According to r2SCAN, EuTlSSe (space group R3m) (remark: doubtful: it includes the strain energy of another functional's geometry) has a formation energy of -1.41 eV per atom.
At the r2SCAN level, ordered Hf0.75Zr0.25O2 (space group Amm2) (-0.8% biaxial strain in the (100) plane) shows a longest distance from Hf to its first shell of neighbours of 2.063 Å and a strain normal to the (100) plane of 0.650 %.
At the MACE-MPA-0 (machine-learned potential) level, ordered Sn0.5Si0.5O2 (space group P2) (+2.4% biaxial strain in the (010) plane, other dimensions held) shows an energy relative to the unstrained cell of 4.526 meV/atom and a mean in-plane stress, positive in tension of 1.803 GPa.
At the SevenNet-0 (machine-learned potential) level, ordered Sn0.625Ge0.375 (space group P-43m) shows a formation energy of 0.04 eV per atom.
According to LDA, LiAgF2 (space group Pmn21) has a calculated band gap of 1.21 eV.
According to PBEsol, ordered Sr0.5Ca0.5RuO3 (space group Imm2) has a density of states within about 0.2 eV of the Fermi level of 0.556 states/eV per atom, a spin polarisation near the Fermi level of -22.90 % and a largest spin moment on one atom of 1.216 μB.
At the r2SCAN level, RuRh (space group Pm-3m) shows a calculated band gap of 0.00 eV.
At the r2SCAN level, WMoO6 (space group P4mm) (remark: doubtful: it includes the strain energy of another functional's geometry) shows a formation energy of -2.19 eV per atom.
At the PBE level, ordered ZnSe0.5Te0.5 (space group R3m) (-3% biaxial strain in the (0001) plane) (remark: without LO-TO splitting) shows a highest zone-center phonon of 207 cm⁻¹.
At the PET-OMat-S (machine-learned potential) level, ScGeSbS4 (space group Cmme) shows a volume of 22.2 Å³ per atom.
According to PBEsol, Mn3ZnF8 (space group P-42m) (+1.2% uniaxial strain along [001]) has a magnetic moment of 0.42 μB per atom.
According to MACE-MPA-0 (machine-learned potential), ordered In0.6Al0.4P (space group R3m) (+2.4% biaxial strain in the (0001) plane) has a volume of 24.9 Å³ per atom.
According to PBEsol, ordered CoGe0.25Si0.75 (space group R3) (+2% biaxial strain in the (10-10) plane) has an energy relative to the unstrained cell of 10.75 meV/atom and a mean in-plane stress, positive in tension of 7.680 GPa.
According to PET-OMat-S (machine-learned potential), AgCo2 (space group P-3m1) (on the lattice of RhCo2) has a lowest optical phonon at the zone centre (negative if imaginary) of 95.13 cm⁻¹.
According to MACE-MPA-0 (machine-learned potential), Mo2Ti2CN3 (space group P3m1) has a bulk modulus of 335 GPa.
At the PBE level, Cs2SiTe4 (space group P-1) shows a volume of 47.2 Å³ per atom.
According to PBE, LiPd7 (space group Fm-3m) has a volume of 15.0 Å³ per atom.
According to PW91, a sheet of NaBiCl4 has an ionization energy of 7.65 eV.
At the PBEsol level, KSr2AsCl2 (space group P-6m2) (remark: doubtful) shows a mean electronic relative permittivity of 5.364 and a long-wavelength refractive index (mean over directions) of 2.316.
According to r2SCAN, La2Lu2N3F3 (space group Pm) (+1% biaxial strain in the (001) plane) has a lattice constant a of 6.115 Å, a lattice constant b of 3.744 Å, a lattice constant c of 6.956 Å, a density of 7.584 g/cm³, a mean distance to the nearest neighbour of 2.312 Å and a shortest distance from La to its first shell of neighbours of 2.314 Å.
At the LDA level, orthorhombic InS shows a calculated band gap of 0.68 eV. When it is measured, the band gap is 2.07 eV (orthorhombic, 4.2 K).
At the r2SCAN level, Hf2Zr3CN4 (space group R-3m) (+0.5% biaxial strain in the (0001) plane) shows a strain normal to the (0001) plane of -0.384 %.
At the MACE-MPA-0 (machine-learned potential) level, Ta5NbC6 (space group Cmmm) shows a formation energy of -0.62 eV per atom.
According to SCAN, rutile SnO2 (space group P42/mnm) has a calculated smallest direct gap of 1.697 eV. In experiments on it, the band gap is 3.5 eV (approximate).
According to rev-vdW-DF2, CoNi4Cu5 (space group P-6m2) (-2.25% biaxial strain in the (0001) plane) (remark: doubtful) has a calculated band gap of 0.00 eV.
According to PBEsol, ordered Ga0.75Al0.25P (space group P3m1) (-2% uniaxial strain along [0001]) has an electron effective mass of 0.17 electron masses.
According to PBEsol, Fe2Ni5 (space group C2/m) (+3% biaxial strain in the (001) plane) has a magnetic moment of 1.19 μB per atom.
According to r2SCAN+rVV10, Mo2RhPtAl4 (space group R-3m) (at 12 GPa) (remark: doubtful) has a magnetic moment of 0.36 μB per atom.
At the PBEsol level, MgCd2SeTe2 (space group P3m1) (-1.6% uniaxial strain along [1-100]) shows a lowest optical phonon at the zone centre (negative if imaginary) of 26.12 cm⁻¹.
At the PBE level, AlN (space group F-43m) shows a calculated band gap of 3.25 eV. Experimentally, it has a band gap of 5.4 eV (zincblende, 298 K).
According to LDA, Sn2OS (space group P-4m2) has a volume of 20.7 Å³ per atom.
According to PBE, a sheet of Bi2Te2S (+1.2% uniaxial strain along a shortest lattice vector) has a calculated smallest direct gap of 1.146 eV.